Calculated properties

When the Pd-Ag-Sn compound Pd₉Ag₂Sn (P4/mmm, no. 123) is calculated with DFT (r2SCAN), the volume is 15.6 Å³ per atom. We ran r2SCAN+U on SrMoO3 (P21/m) and found that its volume is 12.8 Å³ per atom. We ran DFT (r2SCAN) on the Li-Ba-Ag-Al compound LiBa₂Ag₄Al₅ (Amm2, no. 38) and found that its volume is 22.1 Å³ per atom. We ran DFT (r2SCAN) on PdSnSe₂ (palladium tin selenide) (Pmn2₁, no. 31) and found that its volume is 22.1 Å³ per atom. We ran DFT (r2SCAN) on the Ca-Mg-Pt compound CaMg₂Pt₂ (P4/mbm, no. 127) and found that its volume is 18.1 Å³ per atom. When C₁₄H₁₆N₂O₄ (Pc, no. 7) is calculated with r2SCAN+rVV10, the volume is 8.9 Å³ per atom. We ran DFT (r2SCAN) on the Ca-Ir-Zn compound CaIr₂Zn₅ (Immm, no. 71) and found that its volume is 18.0 Å³ per atom. When Ir2B (Fdd2) is calculated with DFT (r2SCAN), the volume is 12.2 Å³ per atom. When SrLa2Sb2 (P4/mbm) is calculated with r2SCAN+rVV10, the volume is 33.7 Å³ per atom. When AsHf₂N (R3m, no. 160) is calculated with DFT (r2SCAN), the volume is 15.3 Å³ per atom. When RhVO₄ (rhodium vanadium oxide) (Pnc2, no. 30) is calculated with DFT (r2SCAN), the volume is 10.0 Å³ per atom. We ran DFT (r2SCAN) on SrCu₆Si₄ (strontium copper silicide) (P6̄m2, no. 187) and found that its volume is 14.3 Å³ per atom.